Calculations on Ga6Hf10N (P-31m, trigonal) with r2SCAN meta-GGA yield an interband contribution to ε_2 at 3 eV of 13 and an interband contribution to ε_2 at 5 eV of 8.8.
Calculations on Sn3GaMg4Sr2 (P-4m2, tetragonal) with r2SCAN meta-GGA yield an interband contribution to ε_2 at 0.5 eV of 16, an interband contribution to ε_2 at 0.75 eV of 9.4, an interband contribution to ε_2 at 1 eV of 12, an interband contribution to ε_2 at 1.25 eV of 11, an interband contribution to ε_2 at 1.5 eV of 12 and an interband contribution to ε_2 at 2 eV of 13.
Calculations on Rh5In3 (Cmmm) with r2SCAN meta-GGA yield an interband contribution to ε_2 at 3 eV of 13 and an interband contribution to ε_2 at 5 eV of 7.5.
Calculations on V8CN2 (C2/m, monoclinic) with r2SCAN meta-GGA yield an interband contribution to ε_2 at 3 eV of 21 and an interband contribution to ε_2 at 5 eV of 8.6.
Calculations on GaNi4Ca2Si3 (P-4m2, tetragonal) with r2SCAN meta-GGA yield an interband contribution to ε_2 at 3 eV of 7.0 and an interband contribution to ε_2 at 5 eV of 7.1.
Calculations on Zn4Rh5Mo (P4/mmm, tetragonal) with r2SCAN meta-GGA yield an interband contribution to ε_2 at 0.5 eV of 78, an interband contribution to ε_2 at 0.75 eV of 41, an interband contribution to ε_2 at 1 eV of 27, an interband contribution to ε_2 at 1.25 eV of 20, an interband contribution to ε_2 at 1.5 eV of 22 and an interband contribution to ε_2 at 2 eV of 20.
Calculations on BiIn2Te (R-3m, rhombohedral) with r2SCAN+rVV10 yield an interband contribution to ε_2 at 3 eV of 17 and an interband contribution to ε_2 at 5 eV of 5.6.
With r2SCAN meta-GGA, we obtain for ordered CaGe0.5Si0.5 (Amm2, orthorhombic) an interband contribution to ε_2 at 3 eV of 13 and an interband contribution to ε_2 at 5 eV of 7.2.
With r2SCAN meta-GGA, we obtain for Ga2Au4Mg3 (C2/m, monoclinic) an interband contribution to ε_2 at 0.5 eV of 104, an interband contribution to ε_2 at 0.75 eV of 55, an interband contribution to ε_2 at 1 eV of 38, an interband contribution to ε_2 at 1.25 eV of 28, an interband contribution to ε_2 at 1.5 eV of 19 and an interband contribution to ε_2 at 2 eV of 12.
Calculations on ordered Ba0.25Sr0.75Mg2 (P3m1, trigonal) with r2SCAN meta-GGA yield an interband contribution to ε_2 at 0.5 eV of 87, an interband contribution to ε_2 at 0.75 eV of 62, an interband contribution to ε_2 at 1 eV of 45, an interband contribution to ε_2 at 1.25 eV of 26, an interband contribution to ε_2 at 1.5 eV of 16 and an interband contribution to ε_2 at 2 eV of 6.3.
With r2SCAN meta-GGA, we obtain for ordered BaPd2In1.5Ga0.5 (P-4m2, tetragonal) an interband contribution to ε_2 at 0.5 eV of 78, an interband contribution to ε_2 at 0.75 eV of 48, an interband contribution to ε_2 at 1 eV of 39, an interband contribution to ε_2 at 1.25 eV of 28, an interband contribution to ε_2 at 1.5 eV of 21 and an interband contribution to ε_2 at 2 eV of 11.
Calculations on LiAgAl (P3m1) with r2SCAN meta-GGA yield an interband contribution to ε_2 at 3 eV of 16 and an interband contribution to ε_2 at 5 eV of 3.1.
Calculations on Zr6C3O2 (C2/m, monoclinic) with r2SCAN meta-GGA yield an interband contribution to ε_2 at 0.5 eV of 62, an interband contribution to ε_2 at 0.75 eV of 51, an interband contribution to ε_2 at 1 eV of 43, an interband contribution to ε_2 at 1.25 eV of 31, an interband contribution to ε_2 at 1.5 eV of 23 and an interband contribution to ε_2 at 2 eV of 14.
Calculations on IrFeHf (Imma, orthorhombic) with r2SCAN meta-GGA yield an interband contribution to ε_2 at 0.5 eV of 41, an interband contribution to ε_2 at 0.75 eV of 33, an interband contribution to ε_2 at 1 eV of 34, an interband contribution to ε_2 at 1.25 eV of 31, an interband contribution to ε_2 at 1.5 eV of 33 and an interband contribution to ε_2 at 2 eV of 29.
With r2SCAN meta-GGA, we obtain for Zn2AuLa2 (C2/m, monoclinic) an interband contribution to ε_2 at 0.5 eV of 98, an interband contribution to ε_2 at 0.75 eV of 61, an interband contribution to ε_2 at 1 eV of 43, an interband contribution to ε_2 at 1.25 eV of 33, an interband contribution to ε_2 at 1.5 eV of 24 and an interband contribution to ε_2 at 2 eV of 15.
Calculations on LaPdAgSi2 (I-4m2) with r2SCAN meta-GGA yield an interband contribution to ε_2 at 0.5 eV of 14, an interband contribution to ε_2 at 0.75 eV of 28, an interband contribution to ε_2 at 1 eV of 22, an interband contribution to ε_2 at 1.25 eV of 15, an interband contribution to ε_2 at 1.5 eV of 13 and an interband contribution to ε_2 at 2 eV of 13.